When Co in the Σ = 5 (210) symmetric tilt boundary of fcc Cu, tilt axis [001] (solute in place of Cu, solute density per area 7.0 nm⁻²) is calculated with r2SCAN meta-GGA (remark: the solute's site lies off the boundary plane), the closest Co-Cu approach is 2.46 Å, the Bader charge q_B of the Co impurity is 0.24 e, the grain boundary expansion relative to the clean boundary, measured along the boundary normal is -0.01 Å and the cobalt solute magnetic moment is 1.88 μB.